Calculated properties

interstitial H near the interface of pseudomorphic Si on Si0.75Ge0.25(001), 8.2 Å into the Si0.75Ge0.25 from interface 1, bonded to 2 Si at charge +1, bonded to 1 Si at charge -1 by HSE06 (remark: one site in one model; a metastable level; this method missed its lab check) -> E(+1/0) − EV, with EV of Si₀.₇₅Ge₀.₂₅ 0.75 eV, energy from the +1/0 defect transition level up to the Si₀.₇₅Ge₀.₂₅ CBM 0.25 eV, Fermi energy relative to the Si VBM at which charge states +1 and 0 are equally stable 0.92 eV, (+1/0) charge transition level below the CBM of Si 0.06 eV, E(0/-1) − EV, with EV of Si₀.₇₅Ge₀.₂₅ 0.30 eV, energy from the 0/-1 defect transition level up to the Si₀.₇₅Ge₀.₂₅ CBM 0.71 eV
a Si dangling bond (backed by two Ge and one Si) with added S near the interface of HfO2/SiO2 on Si0.75Ge0.25(001) strained to Si, 0.6 Å into the Si0.75Ge0.25 from interface 4, the lower (001) face of Si0.75Ge0.25 against SiO2 by r²SCAN (remark: one site in one model; one charge is only metastable; a lower structure may be missing; the passivant also bonds to other atoms; the same calculation in HSE06 missed its lab check) -> E(+1/0) − EV, with EV of Si₀.₇₅Ge₀.₂₅ -0.13 eV, E(+1/-1) − EV, with EV of Si₀.₇₅Ge₀.₂₅ -0.34 eV, E(0/-1) − EV, with EV of Si₀.₇₅Ge₀.₂₅ -0.55 eV
O vacancy with added F near the interface of SiO2 on Si0.75Ge0.25(001) strained to Si, 1.8 Å into the amorphous SiO2 from interface 1 by HSE06 (remark: one site in one model; this method missed its lab check) -> E(0/-1) − EV, with EV of Si₀.₇₅Ge₀.₂₅ 0.76 eV